Computed values

The etch step (*Ge)2(*GeBr)GeBr + HBr(g) → (*Ge)2GeBr2 + *GeHBr (HBr breaking the Ge-Ge dimer bond) on bromine-passivated Ge(100)-2×1 surface with one bromine atom on each dimer atom (1.28 nm² cell) was studied in r2SCAN+rVV10, where its length of the new Ge-Br bond in the product equals 2.33 Å and its length of the new Ge-H bond in the product equals 1.56 Å.